## orthorhombic Nb₂MoReS₈ (Pmm2), +0.8% uniaxial strain along [100]
DFT-LDA results
average DOS within approximately ±0.4 eV of the Fermi level: 0.246 states/eV per atom

## rhombohedral ordered Si₀.₅Sn₀.₅ (R3̄m)
GFN1-xTB (tight binding) results
V/N: 26.5 Å³/atom

## orthorhombic AsNbO₄ (Cmmm)
HSE06 hybrid DFT results
calculated minimum direct energy gap: 1.337 eV

## orthorhombic CsPbClI₂ (Pmmm), at 4 GPa
WC results
V/N: 35.9 Å³/atom

## ordered In₀.₇₅Ga₀.₂₅Se₀.₇₅S₀.₂₅, two-dimensional (2D) nanosheet, -0.75% biaxial strain in its plane
HSE06 hybrid DFT results
calculated minimum direct energy gap: 2.515 eV

## cubic HgZn₂Sn (F4̄3m)
PET-OMat-S (machine-learned potential) results
V/N: 21.8 Å³/atom

## trigonal TiCrSe₂ (P3̄m1)
GGA-PBEsol results
magnetic moment: 0.97 Bohr magnetons per atom

## ZnSe (F-43m), on the lattice of ZnS
PW91 results
bulk modulus B: 111 GPa
measured: unstrained ZnSe (zincblende, F-43m): bulk modulus = 62.4 GPa

## Zr3WRu2Si3 (Amm2), +3% biaxial strain in the (001) plane, other dimensions held
PW91 results
calculated band gap: 0.00 eV

## NaCl-type gadolinium monosulfide
GGA-PBEsol results
magnetic moment: 0.00 Bohr magnetons per atom

## rhombohedral WSSe (R3m)
DFT-LDA results
remark: doubtful: it includes the strain energy of another functional's geometry
heat of formation: -0.81 eV atom⁻¹

## orthorhombic AgCu₂Sn (Amm2), +1.5% biaxial strain in the (100) plane, other dimensions held
PET-MAD-S 1.6 (machine-learned potential) results
strain energy: 4.362 meV/atom
average in-plane stress (tensile positive): 2.875 GPa

## In2AuSb3 (Imm2)
PBE+D3 results
average DOS within approximately ±0.2 eV of the Fermi level: 0.443 states/eV per atom

## orthorhombic platinum silicide, -1% biaxial strain in the (001) plane
SevenNet-0 (machine-learned potential) results
strain energy: 1.064 meV/atom
average in-plane stress (tensile positive): -1.127 GPa

## FeSbO4 (F222), +0.8% biaxial strain in the (100) plane
r2SCAN meta-GGA results
maximum site-projected spin moment: 3.843 μ_B
strain energy: 1.656 meV/atom
average in-plane stress (tensile positive): 2.661 GPa

## TiSnSe4 (P3m1)
PBE+D3(BJ) results
V/N: 23.5 Å³/atom

## trigonal PtSTe (P3m1), at 0.5 GPa
r2SCAN+D3(BJ) results
volume change: -0.967 %

## tetragonal Sr₂YNi₃O₈ (P4/mmm)
r2SCAN meta-GGA results
maximum site-projected spin moment: 1.200 μ_B

## cubic Mg₂PbZrO₆ (Fm3̄m)
GGA-PBEsol results
lowest optical phonon frequency at Γ (imaginary shown as negative): -303.5 cm⁻¹

## monoclinic GeSi₂N₄ (P2₁/m), -3% biaxial strain in the (001) plane
GFN1-xTB (tight binding) results
hole eff. mass (directional harmonic avg.): 2.339 m_e
strain energy: 20.76 meV/atom
average in-plane stress (tensile positive): -9.641 GPa

## ScSbSeTe₂, two-dimensional (2D) nanosheet, on the lattice of AsSbSeTe2
HSE06 hybrid DFT results
electron affinity (EA): 3.95 eV

## NiAg (P4/mmm)
PET-OMat-S (machine-learned potential) results
Hill-averaged shear modulus GH: 45.29 GPa
E_VRH: 121.9 GPa
single-crystal elastic constant C11: 204.9 GPa
single-crystal elastic constant C12: 77.19 GPa
single-crystal elastic constant C13: 117.1 GPa
single-crystal elastic constant C33: 152.7 GPa

## Ga6AlInP8 (Pm), -1.6% uniaxial strain along [010]
HSE06@PBE results
calculated band gap: 2.03 eV

## orthorhombic Ge₅Si (Imm2), +1% biaxial strain in the (001) plane, other dimensions held
SevenNet-0 (machine-learned potential) results
strain energy: 1.698 meV/atom
average in-plane stress (tensile positive): 1.143 GPa

## cubic Sc₃YN (Pm3̄m)
DFT-LDA results
heat of formation: -0.72 eV atom⁻¹

## tetragonal Ba₂MnVO₆ (P4/mmm)
MACE-MPA-0 (machine-learned potential) results
remark: without LO-TO splitting
top zone-centre optical mode: 608 cm⁻¹

## monoclinic Hf₂ZrTi₃H₆ (Pm), +1.2% uniaxial strain along [001]
SevenNet-0 (machine-learned potential) results
strain energy: 0.609 meV/atom
uniaxial stress σ (positive in tension): 1.419 GPa

## rhombohedral B₂NP (R3m), +0.8% biaxial strain in the (11-20) plane
GGA-PBEsol results
lowest optical phonon frequency at Γ (imaginary shown as negative): 290.8 cm⁻¹

## Ag3Al5 (Amm2)
GGA-PBEsol results
V/N: 16.2 Å³/atom

## orthorhombic Ba₃PSb (Pmm2)
GGA-PBEsol results
V/N: 46.2 Å³/atom

## monoclinic KInP₂S₇ (C2), -2.25% biaxial strain in the (001) plane, other dimensions held
HSE06@PBE results
calculated minimum direct energy gap: 3.056 eV

## tetragonal ordered Ge₀.₅Si₀.₅O₂ (P4̄2₁m)
GGA-PBE results
Hill-averaged shear modulus GH: 156.7 GPa
E_VRH: 384.4 GPa
single-crystal elastic constant C11: 317.7 GPa
single-crystal elastic constant C12: 149.9 GPa
single-crystal elastic constant C13: 165.9 GPa